| Crystal | Space group | Case | Functional | Remark | κ_lat (a axis) [W m⁻¹ K⁻¹] | Phonon thermal conductivity along b [W m⁻¹ K⁻¹] | LTC along the c-axis [W m⁻¹ K⁻¹] |
|---|---|---|---|---|---|---|---|
| La3CuSiS7 | P63 | at 300 K | r2SCAN meta-GGA | - | 2.3 | 2.3 | 3.3 |
| CrNbSe4S | P21/m | 300 K | r2SCAN+rVV10 | metallic, and in good metals electrons carry most of the heat; the lattice part leaves out scattering by electrons, so may be too high | 1.9 | 12 | 3.6 |